La6IrO12 (space group R-3), +2% biaxial strain in the (0001) plane | SevenNet-l3i5+D3(BJ) (machine-learned potential) | volume 16.3 Å³ per atom
FePtAl₂ (space group P4/mmm) | HSE | volume 12.6 Å³ per atom